First-principles data

Crystal & Space group & Theory & Result \\
\hline
Rh4CuGa3 & R-3m & r2SCAN meta-GGA & Fermi-level density of states 0.34 per eV per atom \\
C23H22BrN3O3 & P1 & r2SCAN+rVV10 & electric field gradient (EFG) Vzz at bromine nuclei 73.2 ×10²¹ V/m²; ηQ(Br) 0.08; absolute value of the nuclear quadrupole coupling constant of bromine 546 MHz; max. NQR freq. (Br) 274 MHz \\